ωB97M-V//ωB97X-D3(BJ) gives gaseous NF2 (name: nitrogen difluoride) a N 2p contribution to the orbital occupied by the extra electron at the optimized anion geometry of 82 %, a F 2p contribution to the orbital occupied by the extra electron at the optimized anion geometry of 17 % and an excess-electron orbital RMS radius (optimised anion) of 1.1 Å.
ωB97M-V//ωB97X-D3(BJ) predicts that gaseous H2CN (name: methaniminyl radical) has a N 2p contribution to the orbital occupied by the extra electron at the optimized anion geometry of 76 %, a H 1s contribution to the orbital occupied by the extra electron at the optimized anion geometry of 21 % and an excess-electron orbital RMS radius (optimised anion) of 1.5 Å.
ωB97M-V//ωB97X-D3(BJ) gives gaseous CuCl(NH2) (name: amidochlorocopper) a N 2p contribution to the orbital occupied by the extra electron at the optimized anion geometry of 44 %, a Cu 3d contribution to the orbital occupied by the extra electron at the optimized anion geometry of 43 %, a Cu 4s contribution to the orbital occupied by the extra electron at the optimized anion geometry of 5 %, a Cl 3p contribution to the orbital occupied by the extra electron at the optimized anion geometry of 4 % and an excess-electron orbital RMS radius (optimised anion) of 1.6 Å.
ωB97M-V//ωB97X-D3(BJ) predicts that gaseous nacnac (name: the neutral radical of the N,N'-dimethyl-2,4-pentanediiminato ligand) has a N 2p contribution to the orbital occupied by the extra electron at the optimized anion geometry of 48 %, a C 2p contribution to the orbital occupied by the extra electron at the optimized anion geometry of 46 %, a H 1s contribution to the orbital occupied by the extra electron at the optimized anion geometry of 5 % and an excess-electron orbital RMS radius (optimised anion) of 2.2 Å.
ωB97M-V//ωB97X-D3(BJ) gives gaseous BH3(NCMe) (name: (acetonitrile)trihydridoboron) a N 2p contribution to the orbital occupied by the extra electron at the optimized anion geometry of 34 %, a C 2p contribution to the orbital occupied by the extra electron at the optimized anion geometry of 33 %, a C 2s contribution to the orbital occupied by the extra electron at the optimized anion geometry of 11 %, a H 1s contribution to the orbital occupied by the extra electron at the optimized anion geometry of 10 %, a proportion of the added electron's orbital lying outside the occupied shells of the free atoms at the optimized anion geometry of 12 % and an excess-electron orbital RMS radius (optimised anion) of 1.9 Å.
ωB97M-V//ωB97X-D3(BJ) gives gaseous Ge(NH2)3 (name: triamidogermanium) a N 2p contribution to the orbital occupied by the extra electron at the optimized anion geometry of 38 %, a Ge 4p contribution to the orbital occupied by the extra electron at the optimized anion geometry of 33 %, a Ge 4s contribution to the orbital occupied by the extra electron at the optimized anion geometry of 20 %, a H 1s contribution to the orbital occupied by the extra electron at the optimized anion geometry of 4 %, a proportion of the added electron's orbital lying outside the occupied shells of the free atoms at the optimized anion geometry of 5 % and an excess-electron orbital RMS radius (optimised anion) of 2.1 Å.
ωB97M-V//ωB97X-D3(BJ) gives gaseous NF (name: nitrogen monofluoride) a N 2p contribution to the orbital occupied by the extra electron at the optimized anion geometry of 90 %, a F 2p contribution to the orbital occupied by the extra electron at the optimized anion geometry of 8 % and an excess-electron orbital RMS radius (optimised anion) of 1.2 Å.
ωB97M-V//ωB97X-D3(BJ) predicts that gaseous NHCl (name: chlorohydridonitrogen) has a N 2p contribution to the orbital occupied by the extra electron at the optimized anion geometry of 85 %, a Cl 3p contribution to the orbital occupied by the extra electron at the optimized anion geometry of 13 % and an excess-electron orbital RMS radius (optimised anion) of 1.4 Å.